Simulation summary

cesium tungsten oxide CsW2O6 [Fd-3m] by PBEsol (remark: doubtful: the average over energy may be far from the value at the Fermi level itself, and can even change the other way) => DOS near E_F (about ±0.4 eV) 0.507 states/eV per atom
Al2In2AsSb3 [Imm2], at 1 GPa by r²SCAN => d_max from Sb to its first coordination shell 3.037 Å, change in cell volume -1.930 %
Li-Ag-Al compound LiAg2Al [Fm-3m] by PBEsol => lowest q = 0 optical phonon frequency ν_opt (minus sign if imaginary) 106.0 cm^-1
Co-Pt-Ni compound CoPtNi2 [Pmm2] by SevenNet-0 (machine-learned potential) => G_VRH 70.07 GPa, isotropic Young's modulus in the Voigt–Reuss–Hill (VRH) scheme 190.6 GPa, Poisson's ratio from the Hill-averaged bulk and shear moduli 0.360, polycrystalline longitudinal elastic wave velocity v_l 5.022 km s⁻¹, shear sound speed (polycrystalline) 2.350 km s⁻¹, Debye temperature derived from elastic moduli 342.6 K
Mn2AuPd [Pmmm] by PBE => calculated band gap 0.00 eV
WSeTe, sheet, -1% uniaxial strain in its plane, at right angles to a shortest lattice vector by PBEsol (remark: doubtful) => conduction-band effective mass 0.53 mₑ
La5Sb3 [P63/mcm] by PBE => average volume per atom 33.1 A^3/atom
NbSiCSn [Cm] by PBEsol => enthalpy of formation 0.38 eV/atom